First-principles data

Hf4VS8Te2 (space group P3m1) by rVV10 → density of states within about 0.4 eV of the Fermi energy 0.324 states/eV per atom, electron spin polarization in an energy window around EF 40.33 %, arithmetic mean of the Voigt and Reuss shear moduli 21.24 GPa, Young's modulus E in the Hill approximation 53.26 GPa, elastic tensor component C11 109.7 GPa, elastic tensor component C12 27.15 GPa